Computed values

Si(100)-(2×1), with one H on each dimer atom, etch step (*Si)2(*SiH)SiF + HCl(g) → (*Si)(*SiH)SiClF + *SiH (HCl breaking the Si-Si back bond), 1.18 nm² cell / RPBE//r2SCAN+rVV10 (remark: r2SCAN+rVV10 missed its lab check on barriers) / E_a from the adsorbed state: 1.57 eV / apparent activation barrier relative to the separated reactants: 1.67 eV / backward reaction barrier: 1.57 eV / overall barrier (largest rise from any state to a later one): 1.67 eV
InGaZnO4 (P2/m), vacancy of O next to a vacancy of Zn, Ga and Zn ordered in rows, charge +1, spin 1/2, on the O site with 2 Ga and 2 Zn at a mean 1.99 Å, about C1 symmetry, nucleus: Zn with 4 O at 1.96 to 2.03 Å, 4.41 Å from the atom with the most spin / PBEsol on HSE06 geometries / zinc-67 nuclear quadrupole coupling constant (NQCC): 7.97 MHz / spin-up minus spin-down electron count in the atom's Voronoi cell: 0.009 electrons